Simulation summary

At the GLLB-SC level, trigonal ordered Mg$_{0.5}$Zn$_{0.5}$O in P3m1, trigonal (+1.5% uniaxial strain along [0001]) shows a theoretical energy gap of 3.58 eV. When Mg0.5Zn0.5O (alloy) is measured, the band gap is 4.5 eV (film).